Computed values

When Cl1 Fe2 P1 (P4mm) (+2% uniaxial strain parallel to [110]) is calculated with r2SCAN+rVV10, the magnetic moment is 1.3 μB/atom.